hexagonal Sc2TaCO2(0001) slab in P63/mmc / r2SCAN / surface energy: 1.31 J/m^2
tetragonal PbS2 in I4/mcm / r2SCAN / volumetric mass density: 6.30 g/cm^3 / energy relative to competing phases: 45 meV/atom / cohesive energy E_c: 3.31 eV atom⁻¹